orthorhombic CoFeNi8 (space group Cmmm, No. 65) by MACE-MPA-0 (machine-learned potential) -> minimum optical phonon frequency ω_min at the Γ point (imaginary modes negative) 125.7 cm^-1
TiGaBr6 (space group R-3) by SevenNet-0 (machine-learned potential) -> minimum optical phonon frequency ω_min at the Γ point (imaginary modes negative) -26.66 cm^-1
tetragonal NbU2 (space group I4/mmm, No. 139) by MACE-MPA-0 (machine-learned potential) -> minimum optical phonon frequency ω_min at the Γ point (imaginary modes negative) -53.21 cm^-1
trigonal cesium selenite (space group P321, No. 150) by GGA-PBEsol -> minimum optical phonon frequency ω_min at the Γ point (imaginary modes negative) -27.81 cm^-1, relative permittivity εr (electronic contribution, averaged over directions) 2.878, directionally averaged long-wavelength refractive index 1.696, linear birefringence (e-ray index minus o-ray index) -0.058
trigonal In4B2P5Sb (space group P3m1, No. 156) by PET-OMat-S (machine-learned potential) -> minimum optical phonon frequency ω_min at the Γ point (imaginary modes negative) 25.78 cm^-1
triclinic C4H12Br6O4Ta2 (space group P-1, No. 2), P = 0.5 GPa by r2SCAN+D3(BJ) -> minimum optical phonon frequency ω_min at the Γ point (imaginary modes negative) 31.09 cm^-1
COS (space group R3m), at 0.5 GPa by HSE06+D3 -> minimum optical phonon frequency ω_min at the Γ point (imaginary modes negative) 100.3 cm^-1
orthorhombic BST50 (space group Pmm2, No. 25) by GGA-PBEsol -> minimum optical phonon frequency ω_min at the Γ point (imaginary modes negative) -70.08 cm^-1, relative permittivity εr (electronic contribution, averaged over directions) 6.292, directionally averaged long-wavelength refractive index 2.508; vs observed: Ba0.5Sr0.5TiO3 (alloy, Pm-3m): electronic permittivity 5.48 (298 K, square of refractive index, film deposited at 50% OMR, refractive index squared); Ba0.5Sr0.5TiO3 (alloy, cubic perovskite, Pm-3m): refractive index 2.19 (at 850 nm, 298 K, average over 800-900 nm, polycrystalline PLD film on quartz, transmittance)
cubic Ni7Nb (space group Fm-3m, No. 225) by PET-OMat-S (machine-learned potential) -> minimum optical phonon frequency ω_min at the Γ point (imaginary modes negative) 103.7 cm^-1
Nb2CSb MAX phase (space group P63/mmc) by GGA-PBEsol -> minimum optical phonon frequency ω_min at the Γ point (imaginary modes negative) 85.17 cm^-1
cubic AlFe2Cr (space group F-43m, No. 216) by GGA-PBEsol (remark: doubtful) -> minimum optical phonon frequency ω_min at the Γ point (imaginary modes negative) 220.6 cm^-1
orthorhombic SnAlCuSc (space group Pmmm, No. 47) by HSE12s -> minimum optical phonon frequency ω_min at the Γ point (imaginary modes negative) 61.31 cm^-1
InGe2 (space group I4/mmm) by MACE-MPA-0 (machine-learned potential) (remark: doubtful: it relaxed to a cell whose proportions differ from the given one's by over 8%) -> minimum optical phonon frequency ω_min at the Γ point (imaginary modes negative) 31.14 cm^-1
trigonal HgAsP (space group P3m1, No. 156) by GGA-PBEsol -> minimum optical phonon frequency ω_min at the Γ point (imaginary modes negative) 13.99 cm^-1
tetragonal SnPb4STe4 (space group I4mm, No. 107) by PET-OMat-S (machine-learned potential) -> minimum optical phonon frequency ω_min at the Γ point (imaginary modes negative) -75.17 cm^-1
orthorhombic Al4AuCo2 (space group Imm2, No. 44) by MACE-MPA-0 (machine-learned potential) (remark: doubtful: it relaxed to a cell whose proportions differ from the given one's by over 8%) -> minimum optical phonon frequency ω_min at the Γ point (imaginary modes negative) 63.41 cm^-1
monoclinic C12H12S4 (space group P21/c, No. 14), P = 1 GPa by PET-MAD-S 1.6+D3(BJ) (machine-learned potential) -> minimum optical phonon frequency ω_min at the Γ point (imaginary modes negative) 20.42 cm^-1
VPt7 (space group Fm-3m) by PET-OMat-S (machine-learned potential) -> minimum optical phonon frequency ω_min at the Γ point (imaginary modes negative) 47.40 cm^-1
triclinic C32H34N2O2S2 (space group P-1, No. 2) by HSE06+D3(BJ) (remark: doubtful: the cell isn't fully relaxed) -> minimum optical phonon frequency ω_min at the Γ point (imaginary modes negative) 30.62 cm^-1
cubic ZnCr4Mo (space group F-43m, No. 216) by HSE -> minimum optical phonon frequency ω_min at the Γ point (imaginary modes negative) 188.1 cm^-1
orthorhombic Co2Hf2SiGe3 (space group Amm2, No. 38) by PET-OMat-S (machine-learned potential) -> minimum optical phonon frequency ω_min at the Γ point (imaginary modes negative) 59.03 cm^-1
TiMo2Ru3 (space group P-6m2) by SevenNet-0 (machine-learned potential) -> minimum optical phonon frequency ω_min at the Γ point (imaginary modes negative) -54.62 cm^-1
rhombohedral CuKF6 (space group R-3, No. 148) by PET-MAD-S 1.6 (machine-learned potential) -> minimum optical phonon frequency ω_min at the Γ point (imaginary modes negative) 48.46 cm^-1
tetragonal TaTiGe (space group P4/nmm, No. 129) by PET-OMat-S (machine-learned potential) -> minimum optical phonon frequency ω_min at the Γ point (imaginary modes negative) 101.2 cm^-1